a collision-limit estimate on CCSD(T)//PBE0-D3(BJ) predicts that the gas-phase reaction InI2 → InI + I (remark: not checked against measurements) has an upper limit of log10 k∞ (k∞ in s⁻¹) at 200 °C of 5.5, an upper limit of log10 k∞ (k∞ in s⁻¹) at 300 °C of 7.2 and an upper limit of log10 k∞ (k∞ in s⁻¹) at 400 °C of 8.3.

HISS gives F_O in amorphous In-Zn oxide (In:Zn = 1:2) (O site with Zn–O bonds of 2.02 and 2.22 Å and In–O bonds of 2.09 and 2.13 Å before substitution) (remark: a learned potential made the glass; not checked against measurements; one site in one model; may include the glass's own relaxation; the ion has left its site, so it's more like an interstitial near a neutral vacancy) a (1+/1−) transition level below the conduction band of 0.10 eV.

LAK on r²SCAN geometries predicts that an O atom (bonded to 2 In and 1 Ga; 3.47 Å from the defect) at an O vacancy holding one H (charge +1; as H on metal; the missing O was bonded to 3 In; nearest metals In at 2.1 Å, In at 2.2 Å, In at 2.4 Å, In at 3.1 Å and In at 3.2 Å) in amorphous phase of In-Ga-Zn-O with 4:2:3 cation stoichiometry (remark: such values missed their lab check; a learned potential made the glass) has an oxygen-17 quadrupolar coupling C_Q of 4.57 MHz.

DFT-r2SCAN predicts that a Zn atom (bonded to 3 O and 1 H; to 5 O without the defect; 1.74 Å from the defect) at an O vacancy holding one H (charge -1; as H on metal; the missing O was bonded to 1 In and 3 Zn; nearest metals Zn at 1.5 Å, Zn at 2.0 Å, Zn at 2.1 Å, In at 2.1 Å and In at 3.5 Å) in amorphous ternary oxide containing indium and zinc in a mole ratio of 1 to 3 (remark: not checked against measurements; a learned potential made the glass; it may ionize in a larger cell; metals trap two of the electrons, and in HSE06 such forms are almost never as stable as charge +1; without the cell's charged background, about 0.2 eV higher per unit of positive charge; with the core hole its sign may differ) has a Zn 1s XPS binding energy shift (initial-state approximation) referenced to the mean of all Zn sites in the defect-free film of 0.67 eV and an initial-state contribution to the Zn 1s binding energy shift, referenced to the same atom with no defect present of 0.47 eV.

DFT-r2SCAN gives Y3Pd2 in R-3 (r2SCAN structure) (remark: a lower, magnetic state may exist) a G/A (ballistic) across (0001) of 0.316 ×10¹⁵ S/m², a G/A (ballistic) across (101̄0) of 0.255 ×10¹⁵ S/m², a G/A (ballistic) across (112̄0) of 0.255 ×10¹⁵ S/m² and a G/A (ballistic) across (101̄1) of 0.269 ×10¹⁵ S/m².

transition-state theory on PBEsol gives a lone Ag ad-atom on Pd(100) (remark: the same calculation in r2SCAN+rVV10 missed its lab check on barriers) a per-path rate constant for hopping in the lowest-barrier direction at 25 °C of 830 s⁻¹, a per-path rate constant for hopping in the lowest-barrier direction at 100 °C of 67000 s⁻¹, a per-path rate constant for hopping in the lowest-barrier direction at 250 °C of 1e+07 s⁻¹ and a per-path rate constant for hopping in the lowest-barrier direction at 400 °C of 1.6e+08 s⁻¹.

harmonic transition-state theory on RPBE//rev-vdW-DF2 predicts that Al(CH₃)₃F(a) → Al(CH₃)₃(a) + F(a) on the Mo(321) facet (remark: a bond is so stretched that an adsorbate may be little more than its pieces; only an estimate, as no saddle converged) has a log10(kf/s⁻¹) at 200 °C of 10.0, a log10(kf/s⁻¹) at 300 °C of 10.6 and a log10(kf/s⁻¹) at 400 °C of 11.0.

rev-vdW-DF2 predicts that BH₂ on Ru(0001) in the presence of preadsorbed acac (2.5 ligands/nm²) (1.59 nm² cell, acac: acetylacetonate) has a sum of net atomic Bader charges over the adsorbate of -0.17 e, an adsorption-induced work function change of 0.03 eV and a harmonic ν_max of the adsorbate of 2487 cm-1.

transition-state theory on RPBE//r²SCAN+rVV10 predicts that the reaction SiH2Cl2(g) → SiH2Cl* + Cl* (dissociative adsorption) at two bonded surface atoms (bare Ge and bare Ge) on otherwise H-covered Si(110) (1.25 nm² cell) (remark: r2SCAN+rVV10 missed its lab check on barriers) has a base-10 logarithm of the per-site rate (s⁻¹, per free site) of barrier crossing from the gas at 1 Torr and 400 °C of -5.3, a base-10 logarithm of the per-site rate (s⁻¹, per free site) of barrier crossing from the gas at 1 Torr and 600 °C of -3.8, a base-10 logarithm of the per-site rate (s⁻¹, per free site) of barrier crossing from the gas at 1 Torr and 800 °C of -2.8 and a base-10 logarithm of the per-site rate (s⁻¹, per free site) of barrier crossing from the gas at 1 Torr and 1000 °C of -2.1.

optB88-vdW//rev-vdW-DF2 predicts that the Al(C₂H₅)₃Cl* + Ti(CH₃)Cl₂* ⟶ Al(C₂H₅)₂Cl* + Ti(C₂H₅)(CH₃)Cl₂* step at the Al-terminated γ-TiAl (110) slab (remark: the same calculation in rev-vdW-DF2 missed its lab check) has an energy barrier measured from the isolated adsorbed reactants of 0.34 eV.

transition-state theory on r²SCAN-D4//PBE0-D3(BJ) gives the gas-phase reaction Te(OEt)2 → TeH(OEt) + MeCHO (remark: not checked against measurements) a log10 k∞ (s⁻¹) at 200 °C of -5.1, a log10 k∞ (s⁻¹) at 300 °C of -1.8 and a log10 k∞ (s⁻¹) at 400 °C of 0.5.

r²SCAN-D4//ωB97X-D3(BJ) predicts that the process GeCl₃(g) + e⁻ → GeCl₂(g) + Cl⁺(g) + 2e⁻ (remark: not checked against measurements) has a 0 K thermochemical threshold energy of 15.15 eV.

DD-PBE0 on HSE06 geometries gives a defect pair of Li replacing Zn and F replacing O in monoclinic InGaZnO₄ in P2/m (Ga and Zn ordered in rows, charge +1, spin 1/2, on the O site with 3 In and 1 Zn at a mean 2.12 Å, about Cs symmetry, nucleus: In with 6 O at 2.14 to 2.24 Å, 4.58 Å from the atom with the most spin, mean of 2 alike) (remark: the sign means little, as η is near 1) a NQCC of ¹¹⁵In of 164 MHz.

r²SCAN+rVV10 predicts that an O atom (in CHO2, which has no bond to the surface; bonded to C; accepting 2 H bonds from N; one of 2 alike) of reacted HCOOH (split into CHO2 (with no bond to the surface) and H (on N)) on AlN(0001) with three NH₂ and one NH₃ per four outermost Al atoms, one on each (θ = 1.00 nm⁻²) (remark: the slab has an unscreened polarization field; other products may be lower) has an O–C bond length of 1.24 Å, a min. accepted H-bond length (H···A, donor N) of 2.02 Å and a height h above the top non-H atom of the adsorbate-free slab of 2.3 Å.

optB88-vdW//r²SCAN+rVV10 predicts that the reaction O-H* + Ru(tmm)(CO)3 → O-Ru(CO)3(tmm·H)* (Ru(tmm)(CO)3 = tricarbonyl(trimethylenemethane)ruthenium) on wurtzite CoO(0001) with 5.7 bridging OH per nm² (a model of cobalt's native oxide) (1.40 nm² cell) (remark: not checked against measurements; this method nearly closes the oxide's gap) has an adsorbed-product state energy with respect to the isolated reactants of -0.59 eV.

optB88-vdW//r²SCAN+rVV10 gives the reaction Ru(dmbd)(CO)3 → Ru(CO)3* + dmbd* (Ru(dmbd)(CO)3 = tricarbonyl(2,3-dimethylbutadiene)ruthenium) at a full inhibitor layer of acetic acid (bound by AcOH → C2H3O2* + ½ H2; 5.6 per nm²) on clean (100) surface of TiN (1.78 nm² periodic slab model) (remark: not checked against measurements; from a constrained structure, not a true saddle; its electronic state is in doubt) an energy barrier with respect to the adsorbed state of 4.19 eV.

DFT-r2SCAN gives Mn at the coincidence interface of Ru(0001) with Si-terminated 3C-SiC(111) (one solute atom per 0.76 nm², matched at 4:3 surface cells, rotated by 30°, SiC strained by 1.4% and 1.4%) (remark: not checked against measurements; an idealized interface, with no sites tried inside the SiC; includes a transfer of charge that parted faces wouldn't have) a ΔE_seg (free surface) for a solute moving from a bulk Ru substitutional site onto the SiC fracture surface, negative if bound of -0.12 eV.

RPA@PBEsol//r²SCAN+rVV10 predicts that CH₄(ads) on surface-fluorinated α-phase Al₂O₃(0001) with 15.3 bridging F per 100 Å² (non-dissociative adsorption, θ = 0.73 nm⁻²) (remark: not checked against measurements) has a ΔE_ads (negative means binding) of -0.07 eV.

DFT-r2SCAN gives the (211) surface of NiAl in Pm-3m (16.3 Å slab, relaxed in the 1×1 cell, cut between atomic planes 1.17 Å apart, with Ni and Al outermost on both sides, for the Al atom 0.99 Å below the outermost atom) a vertical shift from the bulk lattice site (positive towards the vacuum) of 0.13 Å, a lateral displacement relative to the bulk-terminated position of 0.05 Å, a q_Bader of 1.74 e and a nearest Al–Ni separation of 2.376 Å.

transition-state theory on RPBE predicts that a single Ag adatom at an A step (with a square microfacet) of Co(0001) (remark: the same calculation in r2SCAN+rVV10 missed its lab check on barriers) has an edge-diffusion jump rate per path along the base of the step at 25 °C of 1e+10 s⁻¹ and an edge-diffusion jump rate per path along the base of the step at 100 °C of 3e+10 s⁻¹.

RPA+rSE@PBEsol//r²SCAN+rVV10 gives SiCl₄ adsorbed on the clean La₂O₃(0001) surface of the hexagonal phase (non-dissociative adsorption, θ = 0.83 nm⁻²) (remark: not checked against measurements; at best metastable, as a reacted form is lower in r2SCAN+rVV10) a ΔE_ads (negative means binding) of -1.49 eV.

DFT (LDA) predicts that polar orthorhombic (Pca21) HfO₂ with Lu on 6.25% of the cation sites and compensating vacancies on 1.56% of the O sites (mechanically free, single SQS configuration Hf₃₀Lu₂O₆₃, uniform polarization flip, spacer layers turn polar and polar layers turn into spacers) (remark: not checked against measurements; the band's highest image may be no saddle; another path to the same state is lower) has a switching barrier Eb of 141.2 meV per formula unit.

ωB97M(2)//PBE0-D3(BJ) gives the gas-phase reaction Ru(CO)4(NCMe) → Ru(CO)4 + MeCN (NCMe: acetonitrile) (remark: this method missed its lab check) a bond-breaking enthalpy at 298 K of 89.4 kJ mol⁻¹.

r²SCAN on r²SCAN+rVV10 geometries predicts that a surface Rh atom (bonded to H and 9 Rh; level with the adsorbate-free surface's top heavy atom; one of 6 alike) beside reacted GeH4 (split into GeH (on Rh) and 3 × H (on Rh)) on pristine rhodium (111) substrate (θ = 1.01 nm⁻²) (remark: other products may be lower) has a Bader charge on Rh in the ground state of 0.00 e and a Bader charge on Rh in the core-hole state, including the charge of the hole of -0.12 e.

DD-PBE0 on HSE06 geometries gives B on Si's site next to a vacancy of O in Si2N2O in Cmc21 (charge 0, spin 1/2, about C1 symmetry, nucleus: N with 3 Si at 1.72 to 1.73 Å, 1.73 Å from the atom with the most spin) an isotropic hyperfine parameter A_iso of ¹⁴N of 22.7 MHz, a ¹⁴N dipolar HFCC A_dip (A∥ = A_iso + 2A_dip) of 3.47 MHz, a CQ(¹⁴N) of -2.15 MHz and a net spin within the atom's Voronoi cell of 0.068 electrons.

DFT-HSE06 predicts that a defect pair of an O self-interstitial and an O self-interstitial in baddeleyite-type HfO₂ (charge +1, spin 1/2, about C1 symmetry, nucleus: Hf with 8 O at 2.04 to 2.82 Å, 2.82 Å from the atom with the most spin) has a net spin within the atom's Voronoi cell of -0.002 electrons, a net p-electron spin within the atom's projector augmented-wave sphere of 0.001 electrons and an atomic d spin population ρd (PAW sphere) of -0.003 electrons.

r²SCAN+rVV10 gives orthorhombic Pca2₁ ZrO₂ (monodomain (001) film at a biaxial strain of +1%, Voigt axes set with 1 on the long axis and 3 on the polarization vector counted from the fluorite structure) a clamped-ion piezoelectric constant e33 of 0.64 C/m², an e33^int of -2.62 C/m² and a clamped-ion elastic stiffness C33 of 415 GPa.

rev-vdW-DF2//r²SCAN+rVV10 gives TiCl4 adsorbed on a full inhibitor layer of aniline (bound by aniline + OH* → C6H6N* + H2O; 2.7 per nm²), less one molecule per cell, on amorphous TiO₂ with 4.1 OH/nm² (1.46 nm² periodic slab model) (remark: not checked against measurements; one patch of a glass that a learned potential made) a molecular E_ads, negative for exothermic adsorption of -1.63 eV.

DFT-r2SCAN predicts that interstitial N next to interstitial O in 4H-SiC in P63mc (in its lowest form at each charge) (remark: not checked against measurements) has a (1+/1−) transition level above the valence band of 1.18 eV, a pressure coefficient of ε(+1/-1) − EV of -2 meV/GPa and a rate of change with pressure of EC − ET for the (+1/-1) level of 4 meV/GPa.

PBEsol on r²SCAN+rVV10 geometries predicts that a tetragonal P4mm BaTiO₃(001) ferroelectric capacitor with Pd(001) electrodes under short-circuit boundary conditions (single-domain slab of 16 cation layers, bottom plane TiO₂, top plane BaO, fcc Pd constrained to the slab's in-plane lattice, abrupt contacts, initially downward polarization spontaneously reversed to upward) (remark: not checked against measurements) has an out-of-plane internal field E_int in the film (positive if parallel to the polarization) of 0.5 MV/cm.

DFT-r2SCAN predicts that an added Rh atom in a-W₆₄B₂₀N₁₆ (relaxed from the largest voids, site-averaged) (remark: a learned potential made the glass) has a Bader charge of Rh at the saddle point of the lowest-barrier hop of -0.34 e, a VB(Rh) at the TS of the lowest-Ea hop of 15.4 Å^3, a magnetic moment of Rh at the saddle point of the lowest-barrier hop of 0.0 μB and a minimum Rh–neighbour separation at the saddle point of the most facile hop of 2.04 Å.

HSE06 on r²SCAN geometries predicts that an O atom (bonded to 4 In; 3.46 Å from the defect) at interstitial H (charge +1; as a hydroxyl; nearest metals Zn at 2.2 Å, In at 2.6 Å, In at 2.7 Å, In at 2.8 Å and In at 2.9 Å) in amorphous phase of In-Ga-Zn-O with 10:1:1 cation stoichiometry (remark: such values missed their lab check; a learned potential made the glass) has an oxygen-17 quadrupolar coupling C_Q of 2.66 MHz.